Calculated properties

* Y2CuTe (space group R3m): rev-vdW-DF2 near-Fermi-level density of states (DOS, window half-width ≈ 0.2 eV) 0.812 states/eV per atom, average electron speed at the Fermi level 2.708 10⁵ m/s
* MgWRh2 (space group P4/mmm), +1.5% biaxial strain in the (100) plane: r²SCAN+SOC near-Fermi-level density of states (DOS, window half-width ≈ 0.2 eV) 0.603 states/eV per atom, average electron speed at the Fermi level 5.263 10⁵ m/s, mean in-plane stress σ∥ (positive = tensile) 4.621 GPa
* AlSn3C3N (space group Pm): PBEsol cell volume per atom 14.7 A^3/atom
* LaFe2C2 (space group I4/mmm), +1.5% biaxial strain in the (001) plane: PBEsol+DMFT long-time d-shell moment in the paramagnet (maximum over sites) 0.146 μ_B, largest instantaneous d-shell magnetic moment 1.713 μ_B, quasi-particle mass in units of the bare band mass 1.226
* CrB-type YGe (space group Cmcm), +0.8% biaxial strain in the (001) plane: r2SCAN near-Fermi-level density of states (DOS, window half-width ≈ 0.2 eV) 0.448 states/eV per atom, average electron speed at the Fermi level 5.040 10⁵ m/s, total energy per atom referenced to zero strain 1.641 meV/atom, mean in-plane stress σ∥ (positive = tensile) 1.417 GPa
* LiCdTeI (space group R3m): LDA formation enthalpy -0.90 eV per atom
* Be2SbN3 (space group Cmc21), at 10 GPa: r2SCAN (remark: without LO-TO splitting) maximum zone-center phonon frequency (no LO-TO splitting) 816 1/cm
* Sc2CoIn (space group P4/mmm), -1% biaxial strain in the (100) plane: HISS magnetization M 0.30 Bohr magnetons per atom
* MgRuPdIn (space group F-43m), -1.6% biaxial strain in the (111) plane: PET-OMAD-S (machine-learned potential) total energy per atom referenced to zero strain 7.587 meV/atom, mean in-plane stress σ∥ (positive = tensile) -4.888 GPa
* AlCl2I (space group C2/m), on the lattice of GaCl2I: G0W0+BSE binding energy Eb of the lowest-energy direct exciton 1.418 eV, EX (lowest bright state) 4.991 eV, n at 589 nm including e–h interaction 1.759
* IrRu2 (space group Immm): PBEsol total EPC strength λ 0.568, electron mean free path (EMFP) at room temperature 6.160 nm
* Mg2CdN2 (space group I4/mmm): r2SCAN cell volume per atom 12.9 A^3/atom